With DD-PBE0, we obtain for hydrogen interstitial (H_i) in amorphous In₂O₃ (E_F at the CBM, referenced to ½H₂) (remark: a learned potential made the glass; not checked against measurements; some of its traps are shallow in r2SCAN, and may ionise in a larger cell) a formation energy standard deviation among defect sites, charge -1 of 0.50 eV.
With r2SCAN+rVV10, we obtain for polar orthorhombic Pca2₁ HfO₂ with Al on an Hf site paired with a vacant O site at the 180° domain wall on (100) (for a complex in the +1 charge state at (0, 0, 0) and (0.25, -0.25, 0.25) of the nonpolar parent cell, one per 51 Å² of wall, 3-fold oxygen site, tetragonal distortion unreversed, polar layers in registry) a distance from Al to its nearest bonded neighbor at the lowest-energy domain-wall site of 1.82 Å, a net Bader charge of Al at its preferred position at the wall of 2.59 e, a smallest Al bond length, lower-energy domain of 1.81 Å and a Bader charge on Al in the energetically favored domain of 2.59 e.
Calculations on scandium-doped wurtzite GaN (25% of cation sites) (film orientation (0001), -2% biaxial strain, Ga₃₆Sc₁₂N₄₈ simulation cell, one quasi-random structure) with HSE06 on r2SCAN+rVV10 geometries (remark: this method missed its lab check) yield a calculated VBM–CBM gap (counting any defect levels) of 3.89 eV.
With RPBE//rev-vdW-DF2, we obtain for the reaction Al(EtCp)I* → Al(EtCp)* + I* on Al/Ni-terminated NiAl(110) (remark: this method puts whole depositions too far uphill) an energy of reaction with all species adsorbed separately of -0.70 eV.